| formula | space group | system | method | remark | intrinsic resistivity at 300 K [μΩ cm] |
|---|---|---|---|---|---|
| RuCuP | F-43m | - | r2SCAN | - | 14.3 |
| Sc3Ga | Pm-3m | - | r2SCAN | doubtful | 101.6 |
| Ca2CdAl7 | P4mm | - | r2SCAN | - | 22.1 |
| VSi | P2_13 | - | PBEsol | - | 26.3 |
| Ca2Pt2Ga | Immm | on the lattice of Ca2Pt2Sn | PBEsol | - | 16.9 |
| In3NAsSb | P3m1 | -1% uniaxial strain along [1-100] | PBEsol | doubtful | 113.1 |
| V2GaN MAX phase | - | - | r2SCAN | - | 33.6 |
| YCdCu | I4mm | - | r2SCAN | - | 31.2 |